Computed values

La₄CoSn (C2/m, no. 12), (601̄) surface
functional: r2SCAN
γ_surf: 0.73 J m-2

cubic HfO2 (Fm-3m), (331) surface
functional: r2SCAN
γ_surf: 1.29 J m-2

Ca₂Y₂O₅ (Cmce, no. 64), (110) surface
functional: r2SCAN
γ_surf: 1.22 J m-2

Li₂ZnSnTe₄ (I4̄2m, no. 121), (101) surface
functional: r2SCAN+rVV10
γ_surf: 0.42 J m-2

Zr2GaN (P63/mmc), (10-11) surface
functional: r2SCAN
γ_surf: 1.70 J m-2

Ba₃(BO₃)P (P6₃/mmc, no. 194), (101̄2) surface
functional: r2SCAN
γ_surf: 0.67 J m-2

Sc₃Mg₂Pd₃ (P6₃/mcm, no. 193), (101̄2) surface
functional: r2SCAN
γ_surf: 1.16 J m-2

hexagonal close-packed Pd, (101̄0) surface
functional: r2SCAN
γ_surf: 1.56 J m-2
experiment: Pd (fcc, Fm-3m): mean surface energy = 2.1 J/m²

TeSe₅ (C2, no. 5), (100) surface
functional: r2SCAN+rVV10
γ_surf: 0.19 J m-2

SrGa₂O₄ (P2₁/c, no. 14), (110) surface
functional: r2SCAN
γ_surf: 1.15 J m-2

NbAs (I4₁md, no. 109), (107) surface
functional: r2SCAN
γ_surf: 2.04 J m-2

CuGaTeS (I2₁2₁2₁, no. 24), (101) surface
functional: r2SCAN+rVV10
γ_surf: 0.49 J m-2

Sc4O4SeS2 (Pc), (120) surface
functional: r2SCAN
remark: perhaps lowered by a distortion
γ_surf: 0.70 J m-2

Sr4Zn (I4/mmm), (105) surface
functional: r2SCAN
γ_surf: 0.45 J m-2

Ag₃Au₂ (P1̄, no. 2), (102̄) surface
functional: r2SCAN
γ_surf: 0.92 J m-2

LaTaO₄ (Cmc2₁, no. 36), (081) surface
functional: r2SCAN
remark: perhaps lowered by a distortion
γ_surf: 1.04 J m-2